First-principles data

Task: estimate the HSEsol result for Sb substituting for Si in FeSi2 (P4/mmm) (1 in 36).
Answer: density of states within about 0.4 eV of the Fermi level 0.279 states/eV per atom

Q: What does HSE give for IrPt4Pd3 (C2/m)?
A: The density of states within about 0.4 eV of the Fermi level is 1.057 states/eV per atom.